Computed values

At the r²SCAN level, the potassium calcium uranium sulfide K₃Ca₂U₃S₈ in R-3m shows an energy of formation of -1.94 eV per atom.